Simulation summary

[PBEsol] Ga2AlN3 (space group Immm): arithmetic mean of the Voigt and Reuss shear moduli = 168.7 GPa, Young's modulus (Voigt–Reuss–Hill average) = 410.9 GPa, polycrystalline Poisson's ratio ν (Hill average) = 0.218, longitudinal sound speed in the polycrystalline material = 8.565 km s⁻¹, aggregate shear-wave velocity VS = 5.143 km s⁻¹
[MACE-MPA-0 (machine-learned potential)] tetragonal Sr2ZrNbO6 (space group P4/mmm, #123): arithmetic mean of the Voigt and Reuss shear moduli = 77.59 GPa, Young's modulus (Voigt–Reuss–Hill average) = 200.2 GPa, second-order elastic constant C11 = 316.4 GPa, second-order elastic constant C12 = 81.01 GPa, second-order elastic constant C13 = 81.97 GPa, second-order elastic constant C33 = 306.6 GPa
[PET-MAD-S 1.6 (machine-learned potential)] trigonal NbSi3C4 (space group P3m1, #156): arithmetic mean of the Voigt and Reuss shear moduli = 124.2 GPa, Young's modulus (Voigt–Reuss–Hill average) = 310.4 GPa, second-order elastic constant C11 = 411.9 GPa, second-order elastic constant C12 = 98.94 GPa, second-order elastic constant C13 = 96.03 GPa, second-order elastic constant C33 = 457.8 GPa
[MACE-MPA-0 (machine-learned potential)] tetragonal WAs (space group I4_1md, #109): arithmetic mean of the Voigt and Reuss shear moduli = 85.75 GPa, Young's modulus (Voigt–Reuss–Hill average) = 225.9 GPa, second-order elastic constant C11 = 350.4 GPa, second-order elastic constant C12 = 229.7 GPa, second-order elastic constant C13 = 135.2 GPa, second-order elastic constant C33 = 238.2 GPa
[GFN1-xTB (tight binding)] 2H-SiC (space group P63mc): arithmetic mean of the Voigt and Reuss shear moduli = 132.9 GPa, Young's modulus (Voigt–Reuss–Hill average) = 327.2 GPa, energy relative to the R-3m phase = -157.2 meV per atom, polycrystalline Poisson's ratio ν (Hill average) = 0.231, Vickers hardness predicted by an empirical model = 20.07 GPa; vs measured: SiC (phase not stated): shear modulus = 174 GPa, Young's modulus = 450 GPa (approximate), Poisson's ratio = 0.17 (ceramic grade SiC-1), Vickers hardness = 25 GPa (typical engineering ceramic)
[PBEsol] hexagonal TlBiS2 (space group P6_3/mmc, #194): arithmetic mean of the Voigt and Reuss shear moduli = 21.73 GPa, Young's modulus (Voigt–Reuss–Hill average) = 56.51 GPa, second-order elastic constant C11 = 75.34 GPa, second-order elastic constant C12 = 34.83 GPa, second-order elastic constant C13 = 33.77 GPa
[MACE-MPA-0 (machine-learned potential)] MgMnTe2 (space group Cm): arithmetic mean of the Voigt and Reuss shear moduli = 11.92 GPa, Young's modulus (Voigt–Reuss–Hill average) = 32.38 GPa, max. Γ phonon freq. (computed cell) = 239.3 cm⁻¹, polycrystalline Poisson's ratio ν (Hill average) = 0.358, longitudinal sound speed in the polycrystalline material = 3.625 km s⁻¹, aggregate shear-wave velocity VS = 1.705 km s⁻¹
[MACE-MPA-0 (machine-learned potential)] MnFePt (space group I4mm): arithmetic mean of the Voigt and Reuss shear moduli = 70.43 GPa, Young's modulus (Voigt–Reuss–Hill average) = 178.0 GPa, max. Γ phonon freq. (computed cell) = 210.8 cm⁻¹
[PET-OMat-S (machine-learned potential)] rhombohedral In3Al4P3As4 (space group R3m, #160): arithmetic mean of the Voigt and Reuss shear moduli = 34.39 GPa, Young's modulus (Voigt–Reuss–Hill average) = 87.25 GPa, second-order elastic constant C11 = 113.9 GPa, second-order elastic constant C12 = 40.18 GPa, second-order elastic constant C13 = 32.82 GPa, second-order elastic constant C33 = 126.5 GPa
[PBE] cubic Nb4C3N (space group Pm-3m, #221): arithmetic mean of the Voigt and Reuss shear moduli = 196.1 GPa, Young's modulus (Voigt–Reuss–Hill average) = 484.1 GPa, second-order elastic constant C11 = 667.8 GPa, second-order elastic constant C12 = 121.7 GPa, second-order elastic constant C44 = 156.8 GPa, polycrystalline Poisson's ratio ν (Hill average) = 0.234
[optB88-vdW] half-Heusler TiPdSn: arithmetic mean of the Voigt and Reuss shear moduli = 43.82 GPa, Young's modulus (Voigt–Reuss–Hill average) = 116.5 GPa, second-order elastic constant C11 = 159.3 GPa, second-order elastic constant C12 = 91.48 GPa, second-order elastic constant C44 = 52.00 GPa
[MACE-MPA-0+D3(BJ) (machine-learned potential)] cubic CaSrSn2O6 (space group Fm-3m, #225): arithmetic mean of the Voigt and Reuss shear moduli = 87.98 GPa, Young's modulus (Voigt–Reuss–Hill average) = 221.5 GPa, energy relative to the P4/mmm phase = 2.02 meV per atom, polycrystalline Poisson's ratio ν (Hill average) = 0.259, longitudinal sound speed in the polycrystalline material = 6.884 km s⁻¹, aggregate shear-wave velocity VS = 3.927 km s⁻¹
[CHGNet 0.3.0 (machine-learned potential)] delta-TaN: arithmetic mean of the Voigt and Reuss shear moduli = 10.13 GPa, Young's modulus (Voigt–Reuss–Hill average) = 30.06 GPa, second-order elastic constant C11 = 339.9 GPa, second-order elastic constant C12 = 272.7 GPa, second-order elastic constant C44 = 3.15 GPa, polycrystalline Poisson's ratio ν (Hill average) = 0.483; vs measured: TaN (hexagonal): Young's modulus = 590 GPa
[SevenNet-l3i5 (machine-learned potential)] GaAl2F9 (space group P4/mmm): arithmetic mean of the Voigt and Reuss shear moduli = 69.38 GPa, Young's modulus (Voigt–Reuss–Hill average) = 174.4 GPa, second-order elastic constant C11 = 281.1 GPa, second-order elastic constant C12 = 39.51 GPa, second-order elastic constant C13 = 38.43 GPa, second-order elastic constant C33 = 281.9 GPa
[PET-OMAD-S (machine-learned potential)] rhombohedral B2NP (space group R3m, #160): arithmetic mean of the Voigt and Reuss shear moduli = 174.1 GPa, Young's modulus (Voigt–Reuss–Hill average) = 413.2 GPa, second-order elastic constant C11 = 404.4 GPa, second-order elastic constant C12 = 91.97 GPa, second-order elastic constant C13 = 103.1 GPa, second-order elastic constant C33 = 611.1 GPa
[MACE-MPA-0 (machine-learned potential)] orthorhombic TaTiSi2 (space group Cmmm, #65): arithmetic mean of the Voigt and Reuss shear moduli = 64.44 GPa, Young's modulus (Voigt–Reuss–Hill average) = 171.1 GPa